First-principles data

amorphous SiO2 with 4.1 OH per 100 Å² of surface, bis(dimethylamino)dimethylsilane adsorbed, cell footprint 1.45 nm² by HSE06-D3(BJ)//r2SCAN+rVV10 (remark: not checked against measurements; one patch of a glass that a learned potential made; the slab has a lower form) => molecular adsorption energy (negative if bound) -1.28 eV